Computed values

With r2SCAN, we obtain for an O atom (bonded to 2 In and 2 Zn; 3.56 Å from the defect) at interstitial H (charge +1; as a hydroxyl; nearest metals Ga at 2.4 Å, In at 2.6 Å, Zn at 2.9 Å, In at 3.1 Å and In at 3.2 Å) in amorphous In-Ga-Zn oxide (In:Ga:Zn = 5:1:6) (remark: such values missed their lab check; a learned potential made the glass) a quadrupole coupling C_Q of ¹⁷O of -2.80 MHz and a field-gradient asymmetry η of 0.87.

Calculations on the H_{i}–H_{i} pair in rhombohedral perovskite lanthanum aluminate (charge 0, atom: O with 2 Al at 1.91 Å and 4 La at 2.45 to 3.10 Å, 2.1 Å from the defect) with PBEsol ΔSCF on r²SCAN geometries (remark: such values missed their lab check) yield a core-level O 1s binding-energy shift (relative to the perfect crystal) of -0.20 eV.

With r²SCAN+rVV10, we obtain for a single adatom of Zr at a step of type A (square microfacet) on Co(0001) an energy at the step's foot relative to the terrace of -0.577 eV.

Calculations on polar orthorhombic (Pca21) HfO2 with In on 6.25% of the cation sites and compensating vacancies on 1.56% of the O sites (film orientation (001), biaxial strain 0%, one Hf30In2O63 SQS, switching path: uniform, via tetragonal) with PBEsol (remark: not checked against measurements) yield a switching barrier of 64.4 meV per formula unit, an energy of the reversed state relative to the start, with the dopants left in place of -0.8 meV per formula unit and a spontaneous polarization (half the charge switched along c) of 50.5 μC/cm².

With r²SCAN ΔSCF on r²SCAN+rVV10 geometries, we obtain for a Zr atom (bonded to 4 Cl, and to 2 N of the surface) of intact adsorbed ZrCl4 on NH2- and NH-covered beta-phase Si3N4(10-10) (4.5 and 4.5 per nm², respectively) (surface coverage 0.76 nm⁻²) (remark: its lab check passed, but had no case like this; its calibration, in a metal, may not carry over; less sure for a transition metal in a compound) a core-level Zr 3d5/2 binding energy (from the vacuum level of the adsorbate-free surface, calibrated to one measured line) of 186.24 eV.

Calculations on the reaction [Pt(OH)4(H2O)2] + C3H4O4 ⇌ [Pt(C3H2O4)(OH)2(H2O)2] + 2 H2O in aqueous solution (ligand, in any protonation state: malonate) with ωB97M-V/SMD//B3LYP-D4 with 12 explicit outer waters (remark: not checked against measurements, and ωB97M-V/SMD's mean absolute error on binding constants is 2.5 log units) yield a log10 of the equilibrium constant at 25 °C of 9.2 and a standard Gibbs energy of reaction at 25 °C of -52.4 kJ/mol.

Calculations on a Hf atom (bonded to 8 O at 2.10 to 2.42 Å; 4.6 Å from the defect's centre; 2.0 Å into the amorphous HfO2 from the interface) at interstitial O (charge +2; 5.4 Å into the amorphous HfO2 from the interface) in a stack of a-HfO2 on a-SiO2 with r²SCAN ΔSCF on HSE06 geometries (remark: atoms' shifts narrowly missed their lab check; one small model of the interface; includes a wider rearrangement of the stack; the frozen core made Hf's shifts 21% too large in test molecules) yield a core-level Hf 4f binding-energy shift (relative to the mean line inside the amorphous HfO2 without the defect) of 0.45 eV.

Calculations on a single W adatom on Cu(100) with Ti in a quarter of its top layer with r²SCAN+rVV10 (remark: not checked against measurements; the adatom is metastable, as it's lower once it enters or rearranges the surface; it may sink or react before it hops; the added element's arrangement is assumed) yield a hopping diffusion barrier in the easiest direction of 0.612 eV.

With r2SCAN, we obtain for ZnSe (F-43m) with Na replacing 1.56% of the Zn atoms (3.4×10²⁰ cm⁻³) (non-SOC calculation, ordered array of neutral impurities, host at its undoped r2SCAN lattice constants) (remark: the same calculation in HSE06 missed its lab check) a rise of the absorption edge of 0.174 eV, an optical effective mass of the holes of 0.792 m_e and a unscreened plasma energy of 0.773 eV.

With ωB97M-V/SMD//B3LYP-D4, we obtain for Si-O bond cleavage in Si((CH2)3NH2)(OH)2-OSiH3 by H3PO4 in aqueous solution (low-k film or silane monolayer cluster model) (associative attack at 1 molar etchant, with 3 more water molecules included explicitly) (remark: this method missed its lab check) a Gibbs energy barrier at 25 °C (largest rise from the reactants or any minimum reached first) of 54.4 kJ/mol, a log10 of the Eyring rate per bond in s⁻¹ (25 °C, 1 mol/L of etchant) of 3.3 and a log10 of the second-order Eyring rate constant per bond in L mol⁻¹ s⁻¹ (25 °C, dilute limit) of 7.2.

Calculations on the S_{N}–Ca_{Ga} pair in wurtzite gallium nitride [P63mc] (most favourable atomic arrangement for each defect charge) with r2SCAN (remark: not checked against measurements) yield a relaxation volume (charge +1, Fermi level at the valence band top) of 22.6 Å³, a relaxation volume (charge +1, Fermi level at the conduction band bottom) of 28.3 Å³, a slope of the formation energy with tensile biaxial strain in the (001) plane (charge +1, Fermi level at the valence band top) of -532 meV/%, a slope of the formation energy with tensile strain under uniaxial stress along [100] (charge +1, Fermi level at the valence band top, minimum over orientations) of -184 meV/% and a slope of the formation energy with tensile strain under uniaxial stress along [100] (charge +1, Fermi level at the valence band top, maximum over orientations) of -178 meV/%.

Calculations on the conversion of adsorbed Rh(cod) into adsorbed Rh(cyclo[CH2CH2CHCHCH2CHCHCH]) and adsorbed H on Rh(100) (cod: 1,5-cyclooctadiene) with harmonic transition-state theory on optB88-vdW//rev-vdW-DF2 (remark: the same calculation in rev-vdW-DF2 missed its lab check on barriers) yield a log10 of the forward rate constant in s⁻¹ (200 °C) of 3.9, a log10 of the forward rate constant in s⁻¹ (300 °C) of 5.4, a log10 of the forward rate constant in s⁻¹ (400 °C) of 6.4 and a log10 of the backward rate constant in s⁻¹ (300 °C, per site at unit coverages) of 5.8.